According to r2SCAN+rVV10, the reaction Si-F + HBr → Si-Br + HF of one molecule with one Si-F bond in FSG (SiOF) with 7 at.% F (modeled as Si36F8O68) (arithmetic mean across 3 typical bonds) (remark: barely checked against measurements; the glass is a bond-switching model; probably about 0.2 eV too low, to judge by coupled cluster on molecules) has a relative TS energy ΔETS (w.r.t. the gas-phase reactant and guest-free glass) of 1.62 eV and an activation barrier ΔE‡ referenced to the molecule's most stable precursor state at the bond of 1.94 eV.
According to HSE06 (relaxed in HSE06), F occupying the oxygen site in amorphous 10:1:1 In-Ga-Zn oxide (O site with original O–In bond lengths of 2.15, 2.15, 2.21 and 2.21 Å, EF at the CBM, referenced to ½F2 and ½O2) (remark: a learned potential made the glass; not checked against measurements; one site in one model) has a formation energy at charge +1 of -0.78 eV and a formation energy at charge -1 of 2.95 eV.
At the r2SCAN level, an N atom (bonded to 6 Ti at 2.07 to 2.42 Å; 2.2 Å into the electrode from the electrode's outer plane) in a stack of amorphous Al2O3 layer between (001)-oriented TiN electrodes with an additional 5.2 oxygen atoms per square nanometre (remark: one small model of the interface; the stack has a lower, rebuilt form) shows a N Bader charge (ground state) of -1.78 e.
According to r2SCAN+rVV10, the etch step (*N)2SiF2 + HF(g) + NH3(g) → (*N)SiF3 + *NH + NH3(g) (HF breaking the Si-N back bond, with NH3 as the proton's relay; once the site has reacted with 1 HF) on (10-10) surface of β-Si3N4 with 4.5 NH2 nm⁻² and 4.5 NH nm⁻² (1.32 nm² supercell) (remark: not checked against measurements; other bonds change too) has a ΔE (separated reactants → separated products, best site) of -1.26 eV.
According to harmonic transition-state theory on rev-vdW-DF2, the reaction Rh(cod)(Cp)* + O* → Rh(cyclo[CCHCHCHCH])(cod)* + OH* on Rh(111) precovered with 7.6 O per nm² (1.57 nm² cell, cod: 1,5-cyclooctadiene) (remark: this method missed its lab check on clean surfaces' barriers; the layer rearranges into a higher form than its reference, and a lower one may exist; the search may have missed a lower arrangement of the layer; may be too fast, as any rise to the separated fragments isn't counted) has a log10 of the forward reaction rate per site in s⁻¹ at unit coverages and 200 °C of 8.4, a log10 of the forward reaction rate per site in s⁻¹ at unit coverages and 300 °C of 9.2 and a log10 of the forward reaction rate per site in s⁻¹ at unit coverages and 400 °C of 9.7.
At the B2GP-PLYP-D3(BJ)//ωB97X-D3(BJ) level, the gas-phase dissociative ionization e⁻ + Ge(OH)(Me-amd) → Ge(Me-amd)⁺ + OH + 2 e⁻ (Me-amd: N,N'-dimethylacetamidinato) (remark: not checked against measurements) shows a thermodynamic threshold energy at 0 K of 9.79 eV.
According to r2SCAN+rVV10, the etch step (*Si)2SiBr2 + HBr(g) → (*Si)SiBr3 + *SiH (HBr breaking the Si-Si back bond; once the site has reacted with 1 Br2) on Si(100)-(2×1), with one Br on each dimer atom (1.18 nm² cell) (remark: includes the strain of a crowded layer; one ligand starts as a bridge to another atom) has a ZPVE correction to the adsorption energy before reaction of 0.03 eV.
At the transition-state theory on r2SCAN+rVV10 level, the reaction O-H* + Sn(NMe2)4 → O-Sn(NMe2)3* + HNMe2 (first ligand exchange) on hydroxylated wurtzite ZnO(0001) (5.6 bridging OH nm⁻²) (1.08 nm² supercell) (remark: this method missed its lab check on barriers; the polar slab has an unscreened field; the products lie above the transition state) shows a lg(k/s⁻¹), adsorbed state → TS, at 100 °C of 10.5, a lg(k/s⁻¹), adsorbed state → TS, at 200 °C of 11.0, a lg(k/s⁻¹), adsorbed state → TS, at 300 °C of 11.4 and a lg(k/s⁻¹), adsorbed state → TS, at 400 °C of 11.6.